{"formula": "crystalline Ta3W/a-HfSiO4 interface, with 2 O/nm² at the interface", "xc": "r2SCAN", "remark": "a learned potential made the glass; this method failed its lab check", "effective work function [eV]": 4.169}
{"formula": "PtW/a-HfO2 interface", "xc": "r2SCAN", "remark": "a learned potential made the glass; this method failed a lab check: effective work function on HfO₂", "effective work function [eV]": 4.344}
{"formula": "Mo3Zn/a-SiO2 interface", "xc": "r2SCAN", "remark": "a learned potential made the glass", "effective work function [eV]": 3.914, "separated-electrode WF [eV]": 4.104, "unrelaxed work of separation [J/m^2]": 0.744}
{"formula": "largely disordered Ba3Ir/a-ZrO2 interface, with 2 O/nm² at the interface", "xc": "r2SCAN", "remark": "a learned potential made the glass; this method failed its lab check", "effective work function [eV]": 3.274}
{"formula": "crystalline Cu3Pd on amorphous Al2O3 with 4.5 O/nm² between them", "xc": "r2SCAN", "remark": "a learned potential made the glass; this method failed its lab check", "effective work function [eV]": 6.125}
{"formula": "Tc3Ba on amorphous Al2O3", "xc": "r2SCAN", "remark": "a learned potential made the glass; this method failed a lab check: effective work function on HfO₂", "effective work function [eV]": 3.218}
{"formula": "crystalline IrMo on amorphous HfO2 with 2 O/nm² between them", "xc": "r2SCAN", "remark": "a learned potential made the glass; this method failed its lab check", "effective work function [eV]": 4.637}
{"formula": "crystalline HfMg/a-ZrO2 interface", "xc": "r2SCAN", "remark": "a learned potential made the glass; this method failed its lab check", "effective work function [eV]": 3.605}